Pb4At5I3 in Cm; BEEF-vdW; mean electron effective mass: 0.31 m_e
BaVF6 in R-3m; PBEsol+U+SOC (remark: doubtful); mean electron effective mass: 7.91 m_e
NiRuSn₂V₂ in I-42d; r²SCAN; mean electron effective mass: 1.22 m_e
Cl₂ILi in P6₃/mmc; PBEsol; mean electron effective mass: 0.51 m_e
ClLuO₄Sb₂ in P4/mmm; mBJ; mean electron effective mass: 0.33 m_e
PbCd3S4 in I-42m; MS1; mean electron effective mass: 0.64 m_e
half-Heusler titanium cobalt antimonide; LDA; mean electron effective mass: 2.09 m_e
Ga3SnCN3 in Pm; r²SCAN; mean electron effective mass: 0.15 m_e
In₂N₄ZnZr in Pm; LDA; mean electron effective mass: 0.19 m_e
Mg₂PbS₄Sn in P2/m; LDA (remark: doubtful); mean electron effective mass: 0.30 m_e
InN₂Sc in Pmmm; LAK (remark: doubtful); mean electron effective mass: 0.93 m_e
AlNbO₆Pb₂ in Fm-3m; r²SCAN+rVV10 (remark: doubtful); mean electron effective mass: 0.66 m_e